Calculated properties

r²SCAN predicts that Cu3Au4 in I4/mmm has a modulus of rigidity (G) of 21 GPa and a Young modulus of 61 GPa. r2SCAN+rVV10 predicts that the (011) surface of Na3Y(CO3)3 in Ama2 has a surface energy γ of 0.69 J/m^2. r²SCAN gives Ba<sub>2</sub>Zn<sub>2</sub>(AsO<sub>4</sub>)<sub>2</sub>(TeO<sub>3</sub>) in P2<sub>1</sub>/c a modulus of rigidity (G) of 23 GPa and a Young modulus of 59 GPa. GGA-PBEsol predicts that TaRu<sub>3</sub> in Pm-3m has a net spin moment of 0.00 μB per atom. r²SCAN predicts that V<sub>16</sub>Se<sub>15</sub>I in Cm has a cell volume per atom of 18.8 Å³ per atom. the study of adsorption in HSE06 (starting from r2SCAN's structures) predicts that the (100) surface plane of Mg<sub>3</sub>GaN in Pm-3m has a chlorine adsorption energy calculated with the HSE06 hybrid functional of -2.203 eV. the study of a defect (r2SCAN, against HSE06's band edges) gives Rh on Si's site in 6H-SiC in P63mc a defect formation energy at mid-gap under the most favorable growth conditions of 4.61 eV. HSE predicts that TiSi2O6 in C2/c has a Raman scattering efficiency of the strongest peak above 50 cm⁻¹ (HSE06) of 55.8 10⁻⁹ per cm and steradian, a total Raman dS/dΩ (HSE06, non-LO modes with ω > 50 cm⁻¹) of 441.5 10⁻⁹ per cm and steradian, a strongest-peak-to-total Raman area ratio A<sub>peak</sub>/A<sub>total</sub> (HSE06) of 13 % and a highest Γ-point phonon frequency without LO–TO splitting (HSE06) of 1140 cm^-1.